Simulation summary

- Cu2BeSnTe4 (space group I-42m, No. 121): r²SCAN+rVV10 bulk modulus B 56 GPa
- SrNi4Sn2 (space group I4/mcm, No. 140): r²SCAN+rVV10 bulk modulus B 116 GPa
- Zr4Ru (space group I4/m, No. 87): r2SCAN meta-GGA bulk modulus B 113 GPa
- TaNb4C5 (space group I4/m): r2SCAN meta-GGA bulk modulus B 318 GPa